{"formula": "Ba4BiTe2Br", "sg": "I4/mmm", "case": "on the lattice of Sr4BiTe2Br", "xc": "GAM", "lowest ω_opt(Γ) (< 0 if imaginary) [cm⁻¹]": 37.55}
{"formula": "Zn6S5Te", "sg": "Cm, #8", "case": "-1% uniaxial deformation along [010]", "xc": "HSE06", "lowest ω_opt(Γ) (< 0 if imaginary) [cm⁻¹]": 49.12}
{"formula": "Ni5Al3", "sg": "Cmmm, #65", "case": "(010)-plane biaxial strain: +1%", "xc": "EAM (force field)", "lowest ω_opt(Γ) (< 0 if imaginary) [cm⁻¹]": 103.9}
{"formula": "CaZnSn", "sg": "P4/nmm, #129", "xc": "vdW-DF-cx", "lowest ω_opt(Γ) (< 0 if imaginary) [cm⁻¹]": 57.83}
{"formula": "AgH", "sg": "P6_3/mmc, #194", "xc": "HSE06", "lowest ω_opt(Γ) (< 0 if imaginary) [cm⁻¹]": -1235}
{"formula": "ordered Mg0.5Hg0.5C2N2S2", "sg": "I-4, #82", "case": "in the unit cell of CdHgC4N4S4", "xc": "r2SCAN", "lowest ω_opt(Γ) (< 0 if imaginary) [cm⁻¹]": 34.61, "average ε∞": 3.258, "polarization-averaged long-wavelength refractive index": 1.805, "ne − no": -0.183}
{"formula": "Mg3STe2", "sg": "P-3m1, #164", "case": "(10-10)-plane biaxial strain: +1%", "xc": "PBEsol", "lowest ω_opt(Γ) (< 0 if imaginary) [cm⁻¹]": 63.66}
{"formula": "GaAl2N3", "sg": "I4/mmm, #139", "case": "under 20 GPa pressure", "xc": "r2SCAN", "lowest ω_opt(Γ) (< 0 if imaginary) [cm⁻¹]": 232.2, "directionally averaged lattice thermal conductivity κL at 300 K [W/(m K)]": 54.68, "κL perpendicular to c at 300 K [W/(m K)]": 61.54, "isotopically pure lattice thermal conductivity κ_pure at 300 K, averaged over x, y and z [W/(m K)]": 55.44}
{"formula": "Mg2Si", "sg": "Fm-3m", "case": "-2.4% uniaxial strain along [001]", "xc": "r2SCAN", "lowest ω_opt(Γ) (< 0 if imaginary) [cm⁻¹]": 262.9}
{"formula": "BaMgO2", "sg": "P4/nmm", "xc": "AM05", "lowest ω_opt(Γ) (< 0 if imaginary) [cm⁻¹]": 77.76, "average ε∞": 3.986, "polarization-averaged long-wavelength refractive index": 1.997, "ne − no": 0.068}
{"formula": "ordered Mg1.75Zn0.25Ge", "sg": "P-43m, #215", "xc": "PBEsol", "lowest ω_opt(Γ) (< 0 if imaginary) [cm⁻¹]": 89.23}
{"formula": "VW2NbSi8", "sg": "P4/mmm, #123", "xc": "PBEsol", "lowest ω_opt(Γ) (< 0 if imaginary) [cm⁻¹]": 91.73, "phonon-limited basal-plane resistivity at 300 K [μΩ cm]": 12.87, "phonon contribution to the c-axis resistivity at 300 K [μΩ cm]": 41.24, "electron-phonon coupling strength λ": 0.179, "electronic mean free path at T = 300 K [nm]": 12.94}